First-principles data

| compound | space group | case | theory | total magnetic moment per cell [μB] | maximum atom-resolved spin moment [μB] |
|---|---|---|---|---|---|
| YHBrI | P-6m2, hexagonal | neutral point defect V<sub>I</sub>, cell size N<sub>atoms</sub> = 32 | DFT-LDA | 1 | 0.096 |